Calculated properties

PBE gives Sc3AlO6 (Cm) (+1.6% uniaxial strain along [010]) a conduction-band effective mass of 1.69 m0. PBE+D3 gives trigonal InGa3Se4 (P3m1, trigonal) a conduction-band effective mass of 0.09 m0. PBE+D3(BJ) predicts that an isolated sheet of Bi3SbTe6 (+3% in-plane biaxial strain) has a conduction-band effective mass of 0.09 m0. SCAN predicts that tetragonal Al3InN4 (I4/mmm, tetragonal) (same cell size and shape as Sc3InN4) has a conduction-band effective mass of 0.15 m0. GLLB-SC gives MgCdHF3 (Cmcm) (remark: doubtful) a conduction-band effective mass of 1.24 m0. r2SCAN predicts that monoclinic SnSiO4 (P21/c, monoclinic) (ε_biax = -1.2% in the (001) plane) has a conduction-band effective mass of 0.32 m0. PBE predicts that tetragonal HfZr3S8 (P-4m2, tetragonal) has a conduction-band effective mass of 0.20 m0. PBE+U gives rhombohedral Li8SnO6 (octalithium stannate) (R-3, rhombohedral) a conduction-band effective mass of 0.58 m0. PBE gives HfTi3O8 (Cmmm) (+4.5% biaxial strain in the (010) plane, other dimensions held) (remark: doubtful) a conduction-band effective mass of 1.21 m0. revPBE gives orthorhombic ZnGeN2 (Pna21) (+1.5% biaxial strain in the (001) plane) a conduction-band effective mass of 0.17 m0. optB86b-vdW gives SnGeSi2O8 (Cmm2) (-3% biaxial strain in the (001) plane, other dimensions held) a conduction-band effective mass of 0.36 m0. LDA gives monoclinic Ag3PO4 (silver orthophosphate) (C2/c, monoclinic) (ε_biax = -2% in the (010) plane) a conduction-band effective mass of 0.60 m0. PBEsol predicts that alpha-cesium perrhenate has a conduction-band effective mass of 2.16 m0. PBEsol gives rhombohedral BaSrF4 (R-3m, rhombohedral) a conduction-band effective mass of 0.49 m0. PBE predicts that orthorhombic Li2SiO3 (lithium metasilicate) (Cmc21, orthorhombic) (ε_biax = -2.4% in the (100) plane) has a conduction-band effective mass of 0.57 m0. PBEsol gives tetragonal BaZrO2Cl2 (P4mm, tetragonal) (external pressure of 4 GPa) a conduction-band effective mass of 0.68 m0. PBEsol gives tetragonal Ge2ZrTiO6 (P4/mmm, tetragonal) a conduction-band effective mass of 0.25 m0. PBE gives tetragonal Cu2AlGaS4 (I-4, tetragonal) (ε_biax = -3% in the (001) plane) a conduction-band effective mass of 0.18 m0. PBE gives Li5SbO5 (C2/m) a conduction-band effective mass of 0.52 m0. PBE predicts that rhombohedral Zn7S5Se2 (R3m, rhombohedral) has a conduction-band effective mass of 0.14 m0. PBEsol gives monoclinic SnWO5 (Pm, monoclinic) (ε_[001] = -2.4%, uniaxial) a conduction-band effective mass of 0.55 m0. Experiment gives unstrained InP (F-43m) an electron mass of 0.08 m_e (300 K). RPBE gives InP (indium(III) phosphide) (ε_biax = +1.2% in the (001) plane) a conduction-band effective mass of 0.06 m0. PBE gives cubic K2PtBr6 (Fm-3m) a conduction-band effective mass of 0.51 m0. PBE gives orthorhombic Ga3AlAs4 (Pmm2, orthorhombic) (ε_biax = -1% in the (100) plane) a conduction-band effective mass of 0.04 m0. LDA predicts that trigonal Ga3Al3PAs5 (P3m1, trigonal) has a conduction-band effective mass of 0.08 m0. PBE gives tetragonal PbSnO2 (P4mm, tetragonal) a conduction-band effective mass of 0.28 m0. PBE predicts that an isolated sheet of BiSb3S6 (uniaxial strain εyy = +1%, y in-plane and ⊥ shortest lattice vector) has a conduction-band effective mass of 0.54 m0. optB86b-vdW gives monoclinic SnSi7C8 (Pm, monoclinic) a conduction-band effective mass of 0.35 m0. revPBE+D3(BJ) gives monoclinic GeSi2N4 (P21/m, monoclinic) (external pressure of 15 GPa) a conduction-band effective mass of 0.49 m0. PBEsol gives tetragonal ZrO2 (zirconium dioxide) (P42/nmc, tetragonal) a conduction-band effective mass of 0.76 m0. PBE gives monoclinic YAl3O6 (C2/m, monoclinic) a conduction-band effective mass of 0.39 m0. PBE predicts that tetragonal Ba2SnTiO6 (P4/mmm, tetragonal) has a conduction-band effective mass of 0.38 m0.